First-principles data

* Ga7AlAs8 (space group F-43m), Cr on Ga's site, an ordered alloy, on the 4a site with 4 As neighbours at a mean 2.46 Å: DFT (r2SCAN) Bader charge of the Cr atom (defect charge +1) 1.03 e, Bader charge of the Cr atom (defect charge 0) 1.00 e, Bader charge of the Cr atom (defect charge -1) 0.93 e
* ZrSiO4 (space group I41/amd), Cr on Si's site: DFT (r2SCAN) Bader charge of the Cr atom (defect charge +2) 2.23 e, Bader charge of the Cr atom (defect charge +1) 2.12 e, Bader charge of the Cr atom (defect charge 0) 2.00 e, Bader charge of the Cr atom (defect charge -1) 1.78 e, Bader charge of the Cr atom (defect charge -2) 1.50 e
* ordered ZnSe0.25S0.75 (space group P-43m), chromium interstitial defect, an ordered alloy: DFT (r2SCAN) Bader charge of the Cr atom (defect charge +3) 1.33 e, Bader charge of the Cr atom (defect charge +2) 1.16 e, Bader charge of the Cr atom (defect charge +1) 0.85 e, Bader charge of the Cr atom (defect charge 0) 0.79 e